Calculated properties

crystal; system; theory; remark; initial-state O 1s binding-energy shift (relative to its element's mean in the defect-free film) [eV]; initial-state O 1s binding-energy shift (relative to the same atom without the defect) [eV]
amorphous InGaZnO4 of low density (5.24 g/cm³); "O atom (neighbours Ga at 1.86 Å (which has 3 O), Zn at 2.06 Å (5 O), Zn at 2.16 Å (4 O), In at 2.19 Å (5 O); 2.7 Å from the defect) at interstitial H (charge -1; as H on metal; nearest metals Ga at 1.6 Å, Ga at 2.5 Å, In at 2.7 Å, Ga at 3.2 Å and Ga at 3.8 Å)"; DFT-r2SCAN; "not checked against measurements; a learned potential made the glass; usually not the lowest form at this charge; without the cell's charged background, about 0.2 eV higher per unit of positive charge; with the core hole its sign may differ"; -0.61; -0.46
a-Ga2O3; "O atom (bonded to 3 Ga; 3.15 Å from the defect) at an O vacancy (charge 0; the missing O was bonded to 3 Ga; nearest metals Ga at 1.7 Å, Ga at 1.9 Å, Ga at 3.1 Å, Ga at 3.2 Å and Ga at 3.7 Å)"; DFT-r2SCAN; "not checked against measurements; a learned potential made the glass; includes a lasting rearrangement of the glass; with the core hole its sign may differ"; 1.02; 0.11
amorphous In-Ga-Zn-O (In:Ga:Zn = 5:1:6); "O atom (neighbours Ga at 1.89 Å (which has 4 O), Zn at 1.90 Å (4 O), In at 2.17 Å (4 O), In at 2.36 Å (6 O); 2.44 Å from the defect) at interstitial H (charge -1; as H on metal; nearest metals Zn at 1.9 Å, In at 2.0 Å, In at 2.2 Å, Zn at 3.2 Å and Ga at 3.3 Å)"; DFT-r2SCAN; "not checked against measurements; a learned potential made the glass; usually not the lowest form at this charge; without the cell's charged background, about 0.2 eV higher per unit of positive charge; with the core hole its sign may differ"; 0.55; -0.46
amorphous In-Ga-Zn-O (In:Ga:Zn = 1:2:1); "O atom (bonded to 2 In and 1 Ga; 2.68 Å from the defect) at interstitial H (charge -1; as a hydroxyl; nearest metals Zn at 2.3 Å, Zn at 2.4 Å, Ga at 2.5 Å, In at 2.7 Å and In at 3.0 Å)"; DFT-r2SCAN; "not checked against measurements; a learned potential made the glass; metals trap two of the electrons, and in HSE06 such forms are almost never as stable as charge +1; without the cell's charged background, about 0.2 eV higher per unit of positive charge; with the core hole its sign may differ"; -0.18; -0.10
amorphous In-Ga-Zn-O (In:Ga:Zn = 1:1:2); "O atom (bonded to 2 Ga and 2 Zn; 3.61 Å from the defect) at an O vacancy holding two H (charge +2; as one H on metal and a hydroxyl; the missing O was bonded to 1 In and 3 Zn; nearest metals Zn at 2.0 Å, Zn at 2.0 Å, In at 2.1 Å, Zn at 2.4 Å and Zn at 3.6 Å)"; DFT-r2SCAN; "not checked against measurements; a learned potential made the glass; without the cell's charged background, about 0.2 eV higher per unit of positive charge; with the core hole its sign may differ"; 1.27; 0.03
amorphous In-Ga-Zn-O (In:Ga:Zn = 2:1:1); "O atom (bonded to 1 Ga and 3 Zn; 2.82 Å from the defect) at interstitial H (charge -1; as H on metal; nearest metals Ga at 1.7 Å, Ga at 1.7 Å, Ga at 2.8 Å, Ga at 3.1 Å and Zn at 3.3 Å)"; DFT-r2SCAN; "not checked against measurements; a learned potential made the glass; usually not the lowest form at this charge; without the cell's charged background, about 0.2 eV higher per unit of positive charge; with the core hole its sign may differ"; 0.07; -0.01
amorphous indium-gallium oxide (1:1 In:Ga); "O atom (bonded to 1 In and 2 Ga; 3.25 Å from the defect) at an O vacancy (charge 0; the missing O was bonded to 3 In; nearest metals In at 1.8 Å, In at 2.0 Å, In at 2.0 Å, Ga at 3.2 Å and In at 3.6 Å)"; DFT-r2SCAN; "not checked against measurements; a learned potential made the glass; with the core hole its sign may differ"; 0.52; -0.03
amorphous In-Ga-Zn oxide (In:Ga:Zn = 10:1:1); "O atom (neighbours In at 2.11 Å (which has 5 O), In at 2.23 Å (6 O), In at 2.25 Å (5 O), In at 2.42 Å (5 O); 2.62 Å from the defect) at an O vacancy (charge 0; the missing O was bonded to 3 In; nearest metals In at 1.8 Å, In at 1.8 Å, In at 3.0 Å, In at 3.2 Å and In at 3.5 Å)"; DFT-r2SCAN; "not checked against measurements; a learned potential made the glass; with the core hole its sign may differ"; 0.19; 0.26
amorphous In-Zn oxide (In:Zn = 1:3); "O atom (bonded to 2 In and 2 Zn; 3.13 Å from the defect) at an O vacancy (charge +2; the missing O was bonded to 4 In; nearest metals In at 2.2 Å, In at 2.5 Å, In at 2.6 Å, In at 2.6 Å and Zn at 2.9 Å)"; DFT-r2SCAN; "not checked against measurements; a learned potential made the glass; without the cell's charged background, about 0.2 eV higher per unit of positive charge; with the core hole its sign may differ"; 0.16; 0.25
amorphous In-Ga-Zn-O (In:Ga:Zn = 3:1:2); "O atom (bonded to 3 In and 1 Zn; 3.89 Å from the defect) at interstitial H (charge -1; as H on metal; nearest metals In at 1.7 Å, Zn at 2.4 Å, Zn at 2.4 Å, Zn at 2.5 Å and In at 2.8 Å)"; DFT-r2SCAN; "not checked against measurements; a learned potential made the glass; usually not the lowest form at this charge; without the cell's charged background, about 0.2 eV higher per unit of positive charge; with the core hole its sign may differ"; -0.08; 0.01
amorphous In-Ga-Zn-O (In:Ga:Zn = 4:1:1); "O atom (bonded to 4 In; 3.62 Å from the defect) at interstitial H (charge -1; as a hydroxyl; nearest metals Ga at 2.4 Å, In at 2.6 Å, In at 2.7 Å, In at 2.8 Å and In at 3.2 Å)"; DFT-r2SCAN; "not checked against measurements; a learned potential made the glass; metals trap two of the electrons, and in HSE06 such forms are almost never as stable as charge +1; includes a lasting rearrangement of the glass; without the cell's charged background, about 0.2 eV higher per unit of positive charge; with the core hole its sign may differ"; 0.34; 0.21
amorphous indium-zinc oxide (1:1 In:Zn); "O atom (bonded to 1 In and 2 Zn; 3.22 Å from the defect) at an O vacancy (charge 0; the missing O was bonded to 2 In and 1 Zn; nearest metals In at 1.7 Å, Zn at 2.0 Å, In at 2.2 Å, In at 3.1 Å and Zn at 3.8 Å)"; DFT-r2SCAN; "not checked against measurements; a learned potential made the glass; with the core hole its sign may differ"; -0.30; 0.04
amorphous In-Ga-Zn-O (In:Ga:Zn = 1:3:2); "O atom (bonded to 1 In and 3 Zn; to 1 In and 2 Ga without the defect; 3.92 Å from the defect) at interstitial H (charge -1; as a hydroxyl; nearest metals Zn at 2.3 Å, Ga at 2.4 Å, Ga at 2.4 Å, In at 2.8 Å and In at 3.2 Å)"; DFT-r2SCAN; "not checked against measurements; a learned potential made the glass; metals trap two of the electrons, and in HSE06 such forms are almost never as stable as charge +1; includes a lasting rearrangement of the glass; without the cell's charged background, about 0.2 eV higher per unit of positive charge; with the core hole its sign may differ"; 0.27; 0.26
amorphous indium-zinc oxide (5:1 In:Zn); "O atom (bonded to 2 In and 1 Zn; 3.03 Å from the defect) at an O vacancy holding one H (charge +1; as H on metal; the missing O was bonded to 4 In and 1 Zn; nearest metals Zn at 1.9 Å, In at 2.4 Å, In at 2.6 Å, In at 2.8 Å and In at 2.8 Å)"; DFT-r2SCAN; "not checked against measurements; a learned potential made the glass; without the cell's charged background, about 0.2 eV higher per unit of positive charge; with the core hole its sign may differ"; 0.12; 0.20
amorphous In-Ga-Zn oxide (In:Ga:Zn = 2:1:3); "O atom (bonded to 1 In and 3 Zn; 2.98 Å from the defect) at an O vacancy holding one H (charge +1; as H on metal; the missing O was bonded to 2 In and 2 Zn; nearest metals In at 1.9 Å, Zn at 1.9 Å, In at 2.4 Å, Zn at 2.4 Å and Zn at 3.7 Å)"; DFT-r2SCAN; "not checked against measurements; a learned potential made the glass; without the cell's charged background, about 0.2 eV higher per unit of positive charge; with the core hole its sign may differ"; -0.42; -0.16
amorphous In-Zn oxide (In:Zn = 2:1); "O atom (bonded to 2 In and 2 Zn; 3.28 Å from the defect) at interstitial H (charge -1; as H on metal; nearest metals Zn at 1.6 Å, Zn at 1.7 Å, In at 3.0 Å, Zn at 3.3 Å and In at 3.4 Å)"; DFT-r2SCAN; "not checked against measurements; a learned potential made the glass; usually not the lowest form at this charge; without the cell's charged background, about 0.2 eV higher per unit of positive charge; with the core hole its sign may differ"; 0.03; 0.07
amorphous indium-gallium oxide (3:1 In:Ga); "O atom (bonded to 2 In and 1 Ga; to 3 In and 1 Ga without the defect; 2.26 Å from the defect) at an O vacancy (charge 0; the missing O was bonded to 3 In and 1 Ga; nearest metals Ga at 1.5 Å, In at 1.8 Å, In at 2.4 Å, In at 3.3 Å and Ga at 3.3 Å)"; DFT-r2SCAN; "not checked against measurements; a learned potential made the glass; with the core hole its sign may differ"; 0.11; -0.16
amorphous Ga-Zn oxide (Ga:Zn = 5:1); "O atom (bonded to 4 Ga; 3.04 Å from the defect) at interstitial H (charge -1; as H on metal; nearest metals Ga at 1.5 Å, Ga at 2.0 Å, Ga at 3.2 Å, Zn at 3.3 Å and Ga at 3.6 Å)"; DFT-r2SCAN; "not checked against measurements; a learned potential made the glass; usually not the lowest form at this charge; includes a lasting rearrangement of the glass; without the cell's charged background, about 0.2 eV higher per unit of positive charge; with the core hole its sign may differ"; 0.19; 0.15
amorphous In-Ga-Zn oxide (In:Ga:Zn = 4:2:3); "O atom (bonded to 1 Ga and 2 Zn; 2.37 Å from the defect) at interstitial H (charge +1; as a hydroxyl; nearest metals Zn at 2.5 Å, Zn at 2.7 Å, Zn at 2.8 Å, In at 2.9 Å and Ga at 3.6 Å)"; DFT-r2SCAN; "not checked against measurements; a learned potential made the glass; without the cell's charged background, about 0.2 eV higher per unit of positive charge; with the core hole its sign may differ"; 0.11; 0.24